Calculated properties

Calculations on Be on Ga's site in beta-Ga2O3 [C2/m] (tetrahedral Ga site, charge +1) with GGA-PBEsol yield a radial distance R of the 2 nearest O atoms from Be of 1.59 Å, a force constant k of the Be–O stretch (2 nearest O atoms) of 9.1 eV/Å², an interatomic distance r(Be–O) to the 3rd through 4th closest O atoms of 1.67 Å and a radial force constant per pair for the 3rd to 4th shortest Be–O distances of 5.4 eV/Å².